DFT results

[DFT (r2SCAN)] In3Ga3P2As2Sb2 (Pmn21, no. 31), 2/2 SL (remark: doubtful: the gap is so narrow that the bands may be inverted): effective mass of electrons = 0.03 m0
[DFT-PBE] ordered ZnS0.5Te0.25Se0.25 (P-4m2, no. 115), 1/1 SL: effective mass of electrons = 0.12 m0
[DFT-PBEsol] ordered Ba0.5Sr0.5TiO3 (P4mm, no. 99), 1/1 SL: effective mass of electrons = 0.61 m0
[DFT-PBEsol] Ge2SiCAs4O2 (P1), 1 + 1 superlattice: effective mass of electrons = 0.41 m0
[rev-vdW-DF2] Zn4TeSSe2 (P3m1), 3 + 3 superlattice (remark: doubtful: the gap is so narrow that the bands may be inverted): effective mass of electrons = 0.10 m0
[DFT-PBEsol] ordered Zn0.5Hg0.5S (P3m1, no. 156): effective mass of electrons = 0.07 m0
[MS2] NaAgTe (P4/nmm): effective mass of electrons = 0.11 m0
[GLLB-SC] GaSbSe3 (Cc): effective mass of electrons = 0.59 m0